Simulation summary

Formula, Symmetry, System, Method, Remark, Result
Li2AgSn2 intermetallic, -, "(001)-oriented film, ≈10-Å-thick layer with the outermost Li substituted by Zn, indices in the ordered crystal's lattice basis", DFT-PBE, doubtful, D(E) averaged from about 0.2 eV below to about 0.2 eV above EF 0.554 states/eV per atom
monoclinic AgAl3 intermetallic, #12, -, DFT (LDA), -, D(E) averaged from about 0.2 eV below to about 0.2 eV above EF 0.320 states/eV per atom
Sr, -, "(10-10)-oriented film, about 11 Å thick, with magnesium in place of the outermost strontium", DFT-r2SCAN, -, D(E) averaged from about 0.2 eV below to about 0.2 eV above EF 1.116 states/eV per atom
vulcanite (CuTe), Pmmn, "sheet, 4 layers", PBE+D3(BJ), -, D(E) averaged from about 0.2 eV below to about 0.2 eV above EF 0.378 states/eV per atom
orthorhombic ordered Hf0.25Ti0.75, #44, -, DFT-r2SCAN, -, D(E) averaged from about 0.2 eV below to about 0.2 eV above EF 0.907 states/eV per atom; mean magnitude of the group velocity on the Fermi surface 3.064 10⁵ m/s
cubic RuFe intermetallic, #221, "(110) surface plane, slab thickness = 10.5 Å", vdW-DF-cx, -, D(E) averaged from about 0.2 eV below to about 0.2 eV above EF 1.477 states/eV per atom; spin polarization P close to the Fermi level -3.97 %; largest on-site spin moment 2.834 μ_B
rutile-type CrO2(100) slab, -, slab thickness = 8.8 Å, DFT-PBEsol, -, D(E) averaged from about 0.2 eV below to about 0.2 eV above EF 0.372 states/eV per atom; spin polarization P close to the Fermi level 99.96 %
tetragonal PtNiGa2 intermetallic, #123, -, DFT-PBEsol, -, D(E) averaged from about 0.2 eV below to about 0.2 eV above EF 0.456 states/eV per atom; mean magnitude of the group velocity on the Fermi surface 6.370 10⁵ m/s
monoclinic Ni3Al4 intermetallic, #12, "(001) surface plane, slab thickness = 9.1 Å", vdW-DF-cx, -, D(E) averaged from about 0.2 eV below to about 0.2 eV above EF 0.531 states/eV per atom
G-phase MnAl12(001) slab, -, slab thickness = 7.4 Å, WC, -, D(E) averaged from about 0.2 eV below to about 0.2 eV above EF 0.421 states/eV per atom
CrTaN2, Cm, -, DFT (LDA), not the ground state, D(E) averaged from about 0.2 eV below to about 0.2 eV above EF 0.686 states/eV per atom; mean magnitude of the group velocity on the Fermi surface 3.105 10⁵ m/s; spin polarization P close to the Fermi level 34.79 %; largest on-site spin moment 1.539 μ_B
tetragonal ordered Zr0.5Ti0.5N(110) slab, #123, slab thickness = 6.7 Å, DFT-r2SCAN, -, D(E) averaged from about 0.2 eV below to about 0.2 eV above EF 0.422 states/eV per atom